First-principles data

1. La2MgGaS5 in Cmc2_1, #36: r²SCAN La 5d PDOS per atom integrated over occupied states 1.8, La 4f PDOS per atom integrated over occupied states 0.2, band center ε_4f − EF of occupied La states -3.51 eV, Ga 4s PDOS per atom integrated over occupied states 1.0, band center ε_4s − EF of occupied Ga states -9.08 eV, Ga 4p PDOS per atom integrated over occupied states 1.7
2. Ba2Pd3Si5 in Ibam, #72: r²SCAN interband contribution to ε2 at 0.5 eV 98, interband contribution to ε2 at 0.75 eV 48, interband contribution to ε2 at 1 eV 26, interband contribution to ε2 at 1.25 eV 23, interband contribution to ε2 at 1.5 eV 16, interband contribution to ε2 at 2 eV 12
3. ZrNi8Zn3 in P3m1, #156: r²SCAN mean Zr Bader volume 12.8 Å^3, mean Ni Bader volume 12.1 Å^3, mean Zn Bader volume 12.4 Å^3
4. krieselite (Al2GeO4F2): r²SCAN magnitude of e²qQ/h at the Ge site 9.31 MHz, position of the highest-frequency peak in the germanium NQR spectrum 1.54 MHz, Vzz(F) 10.5 ×10²¹ V/m², EFG asymmetry parameter η at the F site 0.12